According to r2SCAN, TiMn$_2$AlC$_2$ (P6$_3$/mmc, hexagonal) has a mean interband ε2 from 800 to 2500 nm of 25. At the r2SCAN level, Pt$_9$Ga$_2$Sb (P4/mmm, tetragonal) shows a mean interband ε2 from 800 to 2500 nm of 23.